Q: What does r2SCAN give for tetragonal Mn₂FeCoNi₂ intermetallic (space group P4mm)?
A: The crystallographic density D_x is 7.82 g/cc, the energy above the convex hull of competing phases is 42 meV atom⁻¹, the atomization energy per atom is 4.42 eV per atom and the electronic density of states at the Fermi level N(E_F) is 0.54 per eV per atom.

Task: estimate the r²SCAN+rVV10 with HSE06 band edges result for 1T'-MoTe₂(001) deposited on cubic CaSe(100) (remark: this method failed a lab check: a barrier's change between two metals on one substrate).
Answer: E_c − E_F at the interface 2.34 eV and E_F − E_v at the interface 0.509 eV

Task: estimate the r²SCAN+rVV10 with HSE06 band edges result for VS₂/monolayer arsenene (remark: this method failed a lab check: a barrier's change between two contacts, against spectra).
Answer: E_c − E_F at the interface 1.57 eV and E_F − E_v at the interface 0.535 eV

Task: estimate the r²SCAN+rVV10 with HSE06 band edges result for cubic GaSb(110) on chalcopyrite CuInTe₂(110).
Answer: hole barrier from GaSb into CuInTe₂ 0.360 eV and electron barrier from CuInTe₂ into GaSb 0.143 eV

Q: What does r²SCAN+rVV10 with HSE06 band edges give for antifluorite Li₂O(111) on tetragonal Bi₂O₂Se(101), fit 3?
A: The hole barrier from Li₂O into Bi₂O₂Se is -1.06 eV and the electron barrier from Bi₂O₂Se into Li₂O is 4.66 eV.

Task: estimate the r²SCAN+rVV10 with HSE06 band edges result for rhombohedral InF₃(011̄2) on cubic AlP(110).
Answer: hole barrier from InF₃ into AlP -4.75 eV and electron barrier from AlP into InF₃ -0.578 eV

Q: What does r²SCAN+rVV10 give for Fm-3m CaS(100) on I-4 ZnIn2Se4(001), fit 2?
A: The work of interfacial separation is 0.818 J m-2, the minimum distance across the interface d_min is 2.65 Å and the interfacial dipole energy is -1.12 eV.

Q: What does r²SCAN+rVV10 with HSE06 band edges give for hexagonal ZnO(112̄0) on cubic GaP(110), fit 2?
A: The hole barrier from ZnO into GaP is -2.09 eV and the electron barrier from GaP into ZnO is -1.78 eV.